Calculated properties

orthorhombic ordered Ta0.5Nb0.5N (#44), (100) surface, 7.2 Å thick film by SevenNet-l3i5 (machine-learned potential) -> surface energy per unit area 2.75 J/m^2
trigonal CaMg2S3 (#164), (10-10) surface, 9.8 Å thick film by LDA (remark: doubtful: it includes the strain energy of another functional's geometry) -> surface energy per unit area 1.38 J/m^2
SrAg4Ge2 (Cmmm), (100) surface, 6.6 Å film by HSE06 (remark: doubtful: it includes the strain energy of another functional's geometry) -> surface energy per unit area 0.92 J/m^2
Ti2AlN MAX phase, (10-10) surface, 12.8 Å thick film by MS-PBEl (remark: doubtful: it includes the strain energy of another functional's geometry) -> surface energy per unit area 2.71 J/m^2
tetragonal BaCrS2 (#129), (001) surface, 9.0 Å thick film by r2SCAN -> surface energy per unit area 0.38 J/m^2
AuAg2In (P-3m1), (10-10) surface, 13.1 Å film by r2SCAN -> surface energy per unit area 0.46 J/m^2
NaAlSe2 (I-42d), (110) surface, 4.7 Å film by PBEsol+D3 (remark: doubtful: it includes the strain energy of another functional's geometry) -> surface energy per unit area 0.40 J/m^2
CsAuTeSe2 (C2/c), (001) surface, 10.9 Å film by r2SCAN -> surface energy per unit area 0.11 J/m^2